First-principles data

TaNi₃Pt₄ in I4/mmm was studied in DFT (r2SCAN), where its current spin polarization (I_maj − I_min)/(I_maj + I_min) equals 0.00 %, its minimum plasma frequency over all directions equals 2.28 eV, its ħω_p (largest principal component) equals 3.09 eV, its resistivity–MFP product equals 17.9 10⁻¹⁶ Ω m², its best-axis ρλ product equals 15.5 10⁻¹⁶ Ω m² and its ρ × λ (worst-case axis) equals 26.2 10⁻¹⁶ Ω m².
G-phase Sc₆Ni₁₆Ge₇ was studied in DFT (r2SCAN), where its current spin polarization (I_maj − I_min)/(I_maj + I_min) equals 5 %, its minimum plasma frequency over all directions equals 2.84 eV, its ħω_p (largest principal component) equals 2.84 eV, its resistivity–MFP product equals 17.2 10⁻¹⁶ Ω m², its best-axis ρλ product equals 17.2 10⁻¹⁶ Ω m² and its ρ × λ (worst-case axis) equals 17.2 10⁻¹⁶ Ω m².